First-principles data

Compound; System; Theory; Remark; Result
Al on Hf's site near the interface of amorphous HfO2 on amorphous Al2O3; 1.1 Å into the amorphous HfO2 from interface 2, at a site bonded to 6 O; TASK; "one site in one model; the glass itself may hold the carrier; includes a wider rearrangement of the stack; involves a charge at which the stack's own anions bond to each other; not converged with the cell's size; the same calculation in HSE06 missed its lab check"; transition level above valence band of amorphous HfO2 (+1/-1) 0.15 eV
V_O + H near the interface of a-HfO₂ on a-SiO₂; in the amorphous HfO₂, 2.7 Å away from interface 1; HSE06; "one site in one model; a metastable level; the glass itself may hold the carrier; this method missed its lab check"; transition level above valence band of amorphous HfO2 (+1/0) 5.10 eV